Simulation summary

compound; case; method; remark; result
OH-terminated α-cristobalite SiO₂(101) with 4.9 OH nm⁻² as single silanols; "reaction Ge-O-H* + ZnEt2 → Ge-O-ZnEt* + C2H6 (next cycle's ligand exchange; following O-H* + GeCl4 → O-GeCl3* + HCl and then O-GeCl3* + H2O → O-GeCl2(OH)* + HCl and then O-GeCl2(OH)* + H2O → O-GeCl(OH)2* + HCl and then O-GeCl(OH)2* + H2O → O-Ge(OH)3* + HCl; the grafted Ge is bonded to one O of the surface), cell area 1.63 nm²"; HSE06-D3(BJ)//r²SCAN+rVV10 with a CCSD(T) cluster correction; r2SCAN+rVV10 missed its lab check on barriers; "activation energy from the adsorbed state 0.82 eV; energy of the transition state with respect to the infinitely separated reactants 0.03 eV; overall barrier for reaction and desorption, taken as the largest uphill energy difference from any earlier to any later state 0.82 eV"
hydroxylated monoclinic HfO₂ (1̄11) facet with 2.3 terminal OH and 2.3 μ-OH groups per nm²; "C atom (in C4H13HfN2; bonded to 3 H and N; one of 4 alike) of the adsorbed product of the step O-Hf(NMe2)3* → O-HfH(NMe2)2* + MeN=CH2 (earlier: Hf(NMe2)4 binds at O-H and loses NMe2 as HNMe2), surface coverage 0.76 nm⁻²"; HSE06 ΔSCF on r²SCAN+rVV10 geometries; "not checked against measurements; the product may have lower forms"; C 1s binding-energy shift relative to gas-phase Hf(NMe2)4 (C bonded to 3 H and N), averaged over 8 atoms of this kind -0.26 eV